DFT results

Formula	Symmetry	System	Functional	Result
monoclinic Sc6As5Se	C2/m	-	linear response in r²SCAN	electron-phonon coupling constant λ 0.14
monoclinic MnIrS4	P2_1/c	-	r²SCAN	crystallographic density Dx 7.32 g/cm³; E_hull (compound itself excluded from the hull) 109 meV/atom; cohesive energy of the solid 4.24 eV atom⁻¹; electronic DOS g(EF) 0.09 per eV per atom
rhombohedral ErCuO2	R-3m	-	r²SCANh	average volume per atom 14.8 Å³/atom
triclinic V2SiO5	P-1	(100) facet	r²SCAN	surface energy 1.24 J m⁻²
orthorhombic Sc3NiSn2	Pnma	-	r²SCAN+rVV10	incompressibility 84 GPa
tetragonal Zn2SnSe4	I-42m	(110) facet	r²SCAN	surface energy 0.48 J m⁻²
InAl3P4	P-43m	-	r²SCAN+rVV10	average volume per atom 21.6 Å³/atom
CaZr2Ir2	I4/mmm	(103) surface	r²SCAN	surface energy 1.31 J m⁻²